Calculated properties

We ran PET-OMAD-S+D3(BJ) (machine-learned potential) on BaSrTi2O6 (Amm2) (+2% biaxial strain in the (001) plane) and found that its energy relative to the unstrained cell is 10.69 meV/atom and its mean in-plane stress, positive in tension is 6.873 GPa.

When tetragonal SnGeSi14 (P-42m) (+1.5% uniaxial deformation along [001]) is calculated with r2SCAN, the energy relative to the unstrained cell is 1.918 meV/atom and the uniaxial stress, positive in tension is 1.943 GPa.

We ran r2SCAN on wurtzite ZnS (P6_3mc) (+2% equibiaxial strain in (0001), other strain components zero) and found that its energy relative to the unstrained cell is 8.214 meV/atom and its mean in-plane stress, positive in tension is 3.431 GPa.

We ran PET-OMat-S+D3(BJ) (machine-learned potential) on Al4PAs3 (Amm2) (+0.75% biaxial strain in the (001) plane) and found that its energy relative to the unstrained cell is 0.841 meV/atom and its mean in-plane stress, positive in tension is 0.808 GPa.

We ran GFN1-xTB (tight binding) on GaAl2P3 (Cm) (+3% uniaxial strain along [001]) and found that its energy relative to the unstrained cell is 7.739 meV/atom and its uniaxial stress, positive in tension is 3.732 GPa.

When tetragonal Gd2CuO4 (I4/mmm) (+3% biaxial strain parallel to (001)) is calculated with MACE-MPA-0 (machine-learned potential), the energy relative to the unstrained cell is 25.72 meV/atom and the mean in-plane stress, positive in tension is 10.14 GPa.

We ran MACE-MPA-0 (machine-learned potential) on α-Si3N4 (-2.4% equibiaxial strain in (10-10), other strain components zero) and found that its energy relative to the unstrained cell is 22.25 meV/atom and its mean in-plane stress, positive in tension is -14.63 GPa.

We ran Stillinger-Weber (force field) on a two-dimensional structure of WMoTe4 (-1.5% in-plane uniaxial strain perpendicular to the shortest lattice vector) and found that its energy relative to the unstrained cell is 2.162 meV/atom and its uniaxial stress, positive in tension is -1.253 N/m.

We ran PET-OMAD-S (machine-learned potential) on rutile TiO2 (uniaxial [001] strain of +2.4%, laterally clamped) and found that its energy relative to the unstrained cell is 8.355 meV/atom and its uniaxial stress, positive in tension is 10.62 GPa.

We ran PBEsol on rhombohedral Ge4TeSe3 (R3m) (+1.2% uniaxial deformation along [0001]) (remark: doubtful) and found that its energy relative to the unstrained cell is 0.390 meV/atom.

We ran PET-OMAD-S (machine-learned potential) on monoclinic Hf2ZrTiN4 (P2/m) (+2% biaxial strain parallel to (001)) and found that its energy relative to the unstrained cell is 11.09 meV/atom and its mean in-plane stress, positive in tension is 7.964 GPa.

When orthorhombic Cu3Al (Pmmn) (-3% biaxial strain parallel to (001)) is calculated with EAM (force field) (remark: doubtful: it relaxed to a cell whose proportions differ from the given one's by over 8%), the energy relative to the unstrained cell is 19.83 meV/atom and the mean in-plane stress, positive in tension is -9.076 GPa.

When KGe3P3 (Pmc21) (-1.2% biaxial strain in the (001) plane) is calculated with BLYP+D3, the energy relative to the unstrained cell is 1.361 meV/atom and the mean in-plane stress, positive in tension is -0.734 GPa.

We ran PBE on AlNbO4 (Cmmm) (+3% uniaxial strain along [001]) and found that its energy relative to the unstrained cell is 10.71 meV/atom and its uniaxial stress, positive in tension is 10.72 GPa.

We ran PET-OMat-S+D3(BJ) (machine-learned potential) on monoclinic CrI2 (P2_1) (+4.5% biaxial strain parallel to (010)) and found that its energy relative to the unstrained cell is 21.23 meV/atom and its mean in-plane stress, positive in tension is 2.262 GPa.

When monoclinic SnGeO4 (P2/c) (-3.6% biaxial strain parallel to (100)) is calculated with r2SCAN, the energy relative to the unstrained cell is 31.48 meV/atom and the mean in-plane stress, positive in tension is -13.91 GPa.